DFT results

r2SCAN with HSE06 band edges run on IrO2/SiGe(110) interface (remark: this method failed its lab check) finished: n-type barrier height = 0.34 eV, p-type barrier height = 0.69 eV
r2SCAN+rVV10 run on InGaAs2(100) (P-4m2) [zincblende (110)] on a ZrSe2(0001) (P-3m1) substrate finished: work of separation (WoS) = 0.25 J m-2, smallest cross-interface atomic separation = 3.18 Å, dipole potential step across the interface = -0.36 eV
r2SCAN+rVV10 run on BaTe3(100) (P-421m) on a NbBO4(110) (I41/amd) substrate finished: work of separation (WoS) = 0.60 J m-2, smallest cross-interface atomic separation = 2.58 Å, dipole potential step across the interface = -0.81 eV
r2SCAN+rVV10 with HSE06 band edges run on Ga4GeO8(20-1) (C2/m) covered by Cu(111) (Fm-3m) (remark: this method failed a lab check: a barrier's change between two metals on one substrate) finished: n-type barrier height = -0.22 eV, p-type barrier height = 4.47 eV
r2SCAN with HSE06 band edges run on IrSi on 6H-SiC(000-1) (remark: this method failed its lab check) finished: n-type barrier height = 1.91 eV, p-type barrier height = 1.00 eV
DFT-r2SCAN run on V3Sb on O-terminated diamond(001) finished: interfacial energy per unit area (γ_int) = -2.35 J m-2
r2SCAN+rVV10 run on Cu(111) on ReB2(10−10) (rhenium diboride structure) finished: interfacial cleavage energy = 3.89 J m-2, interfacial work of adhesion (bounded above by 2γ of the metal) = 3.71 J m-2, θ_c = 0 °, vertical distance across the interface = 1.88 Å
DFT-r2SCAN run on crystalline Zr3MoN4 on amorphous Al2O3 with 4.5 O/nm² between them (remark: a learned potential made the glass) finished: work function of the separated electrode = 5.032 eV